[r2SCAN+rVV10 with independent particles and HSE06's gap, where absorption reaches 1 per μm] As1 Cu1 Na2 (Cmcm), gap: HSE06, wavelength: 589, thickness: 500 (remark: by direct transitions alone, 0.34 eV above the indirect gap): optical absorption edge taken at α = 1 μm⁻¹ = 1.62 eV
[an independent-particle absorption spectrum (r2SCAN, shifted to HSE06's gap)] K1 Nb1 O2 (P6_3/mmc) (remark: by direct transitions alone, 0.44 eV above the indirect gap): optical absorption edge taken at α = 1 μm⁻¹ = 2.26 eV
[an independent-particle absorption spectrum (r2SCAN+rVV10, shifted to HSE06's gap)] Be3AsP (I212121): optical absorption edge taken at α = 1 μm⁻¹ = 2.25 eV, ε∞ (IPA) = 9.61, variation of the optical absorption onset with polarisation = 0.61 eV, calculated offset of the absorption edge above Eg = 0.98 eV
[r2SCAN+rVV10 with independent particles and HSE06's gap, where absorption reaches 1 per μm] SbPSe3 (Cc) (remark: by direct transitions alone, 0.53 eV above the indirect gap): optical absorption edge taken at α = 1 μm⁻¹ = 1.73 eV
[r2SCAN+rVV10 with independent particles and HSE06's gap, where absorption reaches 1 per μm] Hf1 Ra1 S3 (I4/mcm), gap: HSE06, wavelength: 589, thickness: 500 (remark: by direct transitions alone, 0.21 eV above the indirect gap): optical absorption edge taken at α = 1 μm⁻¹ = 2.03 eV
[r2SCAN+rVV10 with independent particles and HSE06's gap, where absorption reaches 1 per μm] B1 Cu1 Mg1 O3 (P2_1/m) (remark: 0.62 eV above the gap): optical absorption edge taken at α = 1 μm⁻¹ = 3.25 eV
[r2SCAN+rVV10 with independent particles and HSE06's gap, where absorption reaches 1 per μm] Al1 N2 Nb1 (P6_3/mmc) (remark: by direct transitions alone, 0.52 eV above the indirect gap): optical absorption edge taken at α = 1 μm⁻¹ = 2.00 eV
[r2SCAN with independent particles and HSE06's gap, where absorption reaches 1 per μm] TiSnO3 (P-31m) (remark: by direct transitions alone, 0.39 eV above the indirect gap): optical absorption edge taken at α = 1 μm⁻¹ = 3.55 eV
[an independent-particle absorption spectrum (r2SCAN, shifted to HSE06's gap)] Cs2 O7 S2 (C2) (remark: by direct transitions alone, 1.28 eV above the indirect gap): optical absorption edge taken at α = 1 μm⁻¹ = 8.15 eV
[r2SCAN+rVV10 with independent particles and HSE06's gap, where absorption reaches 1 per μm] Cl1 F2 Si1 (P-1) (remark: by direct transitions alone, 0.02 eV above the indirect gap): optical absorption edge taken at α = 1 μm⁻¹ = 2.91 eV
[r2SCAN+rVV10 with independent particles and HSE06's gap, where absorption reaches 1 per μm] Cu1 Ga1 K2 P2 (Ibam) (remark: 0.97 eV above the gap): optical absorption edge taken at α = 1 μm⁻¹ = 1.97 eV
[r2SCAN with independent particles and r2SCAN's gap, where absorption reaches 1 per μm] As2 H1 Na5 (Cmc2_1): optical absorption edge taken at α = 1 μm⁻¹ = 1.00 eV
[r2SCAN+rVV10 with independent particles and HSE06's gap, where absorption reaches 1 per μm] Cs1 O2 Sc1 (Pna2_1), gap: HSE06, wavelength: 589, thickness: 500 (remark: 0.76 eV above the gap): optical absorption edge taken at α = 1 μm⁻¹ = 6.07 eV
[r2SCAN+rVV10 with independent particles and G0W0's gap, where absorption reaches 1 per μm] Al1 Ge1 O3 (P-31m): optical absorption edge taken at α = 1 μm⁻¹ = 6.36 eV
[an independent-particle absorption spectrum (r2SCAN, shifted to HSE06's gap)] NaAs (P21/c) (remark: by direct transitions alone, 0.07 eV above the indirect gap): optical absorption edge taken at α = 1 μm⁻¹ = 1.26 eV
[r2SCAN+rVV10 with independent particles and G0W0's gap, where absorption reaches 1 per μm] Br4 Cl2 Mg1 Sn2 (C2/m) (remark: 0.42 eV above the gap): optical absorption edge taken at α = 1 μm⁻¹ = 4.46 eV
[r2SCAN with independent particles and HSE06's gap, where absorption reaches 1 per μm] Sr4SnTe5 (Imm2), gap: HSE06, wavelength: 589, thickness: 500: optical absorption edge taken at α = 1 μm⁻¹ = 1.31 eV
[r2SCAN+rVV10 with independent particles and r2SCAN+rVV10's gap, where absorption reaches 1 per μm] Na2MgZnP2 (Ibam) (remark: by direct transitions alone, 0.20 eV above the indirect gap): optical absorption edge taken at α = 1 μm⁻¹ = 2.05 eV
[r2SCAN with independent particles and G0W0's gap, where absorption reaches 1 per μm] O4 P1 Sb1 (P2_1/m) (remark: by direct transitions alone, 0.42 eV above the indirect gap): optical absorption edge taken at α = 1 μm⁻¹ = 7.08 eV
[r2SCAN+rVV10 with independent particles and HSE06's gap, where absorption reaches 1 per μm] Ag2 Ca2 Sn2 Te5 (P-3m1), gap: HSE06, wavelength: 589, thickness: 500: optical absorption edge taken at α = 1 μm⁻¹ = 1.38 eV
[r2SCAN with independent particles and HSE06's gap, where absorption reaches 1 per μm] Rb3SnP3S8 (Cmcm) (remark: by direct transitions alone, 0.41 eV above the indirect gap): optical absorption edge taken at α = 1 μm⁻¹ = 2.53 eV
[r2SCAN with independent particles and rev-vdW-DF2's gap, where absorption reaches 1 per μm] N1 Na1 Sn1 (P6_3mc) (remark: by direct transitions alone, 0.51 eV above the indirect gap): optical absorption edge taken at α = 1 μm⁻¹ = 1.44 eV
[r2SCAN with independent particles and HSE06's gap, where absorption reaches 1 per μm] Hg2In4SeS7 (R3m), gap: HSE06, wavelength: 589, thickness: 500 (remark: by direct transitions alone, 0.26 eV above the indirect gap): optical absorption edge taken at α = 1 μm⁻¹ = 1.46 eV
[r2SCAN+rVV10 with independent particles and HSE06's gap, where absorption reaches 1 per μm] Sr2Sb2O2S3 (C2/c) (remark: by direct transitions alone, 0.12 eV above the indirect gap): optical absorption edge taken at α = 1 μm⁻¹ = 2.39 eV